Simulation summary

We ran r2SCAN on r2SCAN+rVV10 geometries on a surface Cu atom (bonded to 9 Cu, and to Zn of the adsorbate; level with the adsorbate-free surface's top heavy atom; one of 3 alike) beside intact adsorbed ZnCl2 on bare (111)-oriented copper surface (coverage = 1.14/nm2) (remark: at best metastable, as a reacted form is lower) and found that its net Bader charge of the copper atom in the ground state is -0.04 e and its final-state Bader charge of Cu, including the core-hole charge is 0.46 e.